Calculated properties

formula, symmetry, functional, enthalpy of formation [eV/atom]
monoclinic Ge1 Se1 Te1, No. 12, r2SCAN+rVV10, -0.1
Pb2PoS, P63/mmc, r²SCAN, -0.4
monoclinic ZrO(NO₃)₂ (zirconyl nitrate), No. 4, r2SCAN+rVV10, -1.3
monoclinic Cu₃(BO₃)₂ (copper orthoborate), No. 14, r2SCAN+U, -1.6
double perovskite barium zinc tungstate, -, r2SCANh, -2.7
SrV4O10, P-1, r2SCAN+U, -2.6
triclinic Co1 La11 Ni1 Sb10 Te1, No. 1, r²SCAN, -1.4
orthorhombic Os1 Si1 Ta1, No. 62, r²SCAN, -0.6
rhombohedral MgZrO₃ (magnesium zirconate), No. 148, r²SCAN, -3.4
orthorhombic Cu1 O3 P1, No. 28, r²SCAN, -1.6
tetragonal Ba1 Mn2 Sb2, No. 139, r2SCAN+rVV10, -0.7
tetragonal Mn1 O4 Ta1, No. 109, r²SCAN, -2.7
YCoHfN3, Pmmn, r²SCAN, -1.4
trigonal Sb1 Sc2 Te5, No. 164, r2SCAN+rVV10, -0.9
orthorhombic Al3 Ge1 Mn1, No. 25, r²SCAN, -0.1
trirutile Cr₂WO₆, -, r2SCAN+U, -2.3
rhombohedral Ca1 Ir3, No. 160, r²SCAN, -0.4
monoclinic Ca1 In2 O6 Ti1, No. 4, r²SCAN, -2.6
hexagonal Fe₃Sn, -, r²SCAN, 0.1
monoclinic Cu4 Nb1, No. 12, r²SCAN, 0.0
Sc2AsTe2, R-3m, rev-vdW-DF2, -1.1
orthorhombic Co1 Ir2 Ni1 O6, No. 31, r2SCAN+U, -1.1
trigonal Al1 Cr1 N4 Zn3, No. 156, r²SCAN, -0.5
hexagonal Cu2 Rh1 Sc1, No. 186, r²SCAN, -0.3